First-principles data

Calculations on Mn6GaSnC2 (P4/mmm) with r2SCAN yield a largest atomic magnetic moment of 3.16 Bohr magnetons, a magnetization of 0.00 T, a magnitude of the spin polarisation P at the Fermi energy of 3 % and an energy of the lowest non-ferromagnetic order relative to the ferromagnetic state of -64 meV per magnetic atom.